DFT results

r2SCAN ΔSCF on r2SCAN+rVV10 geometries predicts that a Cl atom (bonded to Al, and to Ti of the surface; one of 2 alike) of intact adsorbed AlCl3 on clean anatase TiO2(101) (0.86 nm⁻² coverage) (remark: not checked against measurements) has a Cl 2p3/2 XPS chemical shift referenced to the Cl atom bonded to Al in the free AlCl3 molecule of -1.95 eV, an initial-state term of ΔEB(Cl 2p3/2) relative to Cl attached to Al in AlCl3 gas of -0.39 eV and a screening contribution to the Cl 2p3/2 binding energy shift with respect to Cl bound to Al in gaseous AlCl3 of -1.56 eV.

r²SCAN gives a single interstitial Sn atom in a-W64B20N16 (optimized from starting points in the largest free-volume pockets, avg. over sites) (remark: this method missed its lab check; a learned potential made the glass; an estimate, as the glass settled further at some sites; a lower path may be missing; other atoms move most in some hops; single hops understate the barrier to diffusion) a transition-state solution energy for the easiest hop, relative to bulk tin of 5.16 eV.

r2SCAN+rVV10 predicts that the band of the O-H stretch of weakly hydrogen-bonded OH bonded to Ga and In (one mode per cell) at the reacting site after the step O-SiH2(NEt2)* + H2O → O-SiH2(OH)* + HNEt2 (earlier: SiH2(NEt2)2 binds at O-H and loses NEt2 as HNEt2) on amorphous InGaZnO4 surface carrying 6.9 × 10¹⁴ OH/cm² (in-plane cell area of 1.2 nm²) (remark: such values missed their lab check in r2SCAN+rVV10; one small patch, and a learned potential made the glass; the product may have lower forms) has an ω_harm of 3697 1/cm and a harmonic frequency with H replaced by D of 2692 1/cm.

LDA on r2SCAN+rVV10 geometries gives a short-circuited Ru(0001)/wurtzite AlN(0001)/Ru(0001) capacitor (8 cation planes thick, hcp Ru strained to fit the film, abrupt single-domain model, with 1/3 H added for each outermost cation at its top interface, polarized away from the top interface) (remark: not checked against measurements; sensitive to the k-mesh) an electric field across the film thickness (negative when opposing the polarisation) of 0.8 MV/cm.

DFT-LDA gives Ga-doped tetragonal (P42/nmc) Hf0.5Zr0.5O2 with Ga on 12.5% of cation sites and compensating vacancies on 3.12% of O sites (Hf14Zr14Ga4O62 SQS supercell, one configuration, matched to the polar phase's (111) plane at 0% biaxial strain, own lowest-energy orientation) (remark: the same calculation in r2SCAN+rVV10 missed its lab check; the tetragonal cell is distorted, and is tetragonal only on average) a ΔE relative to the polar Pca2_1 film of -37.8 meV per formula unit.

DD-PBE0 on HSE06 geometries predicts that N on O's site next to N on O's site in HfSiO4 in I41/amd (charge +1, spin 1/2, about C1 symmetry, nucleus: Si with 3 O at 1.60 to 1.61 Å and 1 N at 1.78 Å, 1.78 Å from the atom with the most spin) (remark: a lower, rearranged state exists; the isotropic part lacks core polarization) has a ²⁹Si Fermi contact term of 22.4 MHz and a ²⁹Si dipolar hyperfine coupling T (A∥ = a_iso + 2T) of -0.69 MHz.

r2SCAN+rVV10 on rescaled rev-vdW-DF2 geometries predicts that Si-terminated IrSi(011) with one Ir atom 0.6 Å below the surface replaced by H (b < a < c convention, H at the vacancy's side, vacancy formation taken into account) (remark: the same calculation in rev-vdW-DF2 missed its lab check on pure metals; metastable, as the impurity lies lower away from the site) has an E_f(H_Ir) with μ_H = ½ E(H2, g) and μ_Ir from bulk Ir of 1.82 eV and a ΔE_seg (this site minus the equivalent site at 3.5 Å depth) of 0.18 eV.

r²SCAN predicts that a Zn atom (bonded to 6 O; to 5 O without the defect; 3.84 Å from the defect) at an O vacancy (charge +2; the missing O was bonded to 2 Ga and 1 Zn; nearest metals Ga at 1.9 Å, Zn at 2.1 Å, Ga at 2.6 Å, Ga at 3.2 Å and Zn at 3.3 Å) in non-crystalline In–Ga–Zn oxide with [In]:[Ga]:[Zn] = 1:3:2 (remark: not checked against measurements; a learned potential made the glass; without the cell's charged background, about 0.2 eV higher per unit of positive charge; with the core hole its sign may differ) has an initial-state Zn 1s core-level binding energy shift relative to the Zn average in the defect-free film of 0.03 eV and an initial-state contribution to the Zn 1s binding energy shift, referenced to the same atom with no defect present of 0.09 eV.